Calculated properties

| Formula | Symmetry | Theory | Result |
|---|---|---|---|
| Y$_{2}$ZnIn$_{3}$ | #8 | SevenNet-0 (machine-learned potential) | frequency of the lowest Γ-point optical mode (negative values denote imaginary frequencies) 50.40 cm-1 |
| ZrTi$_{3}$Ag$_{4}$In$_{4}$ | #215 | PBEsol+DMFT | largest long-lived d-shell local moment in the paramagnetic state 0.090 μ_B; maximum equal-time d-shell moment 1.700 μ_B |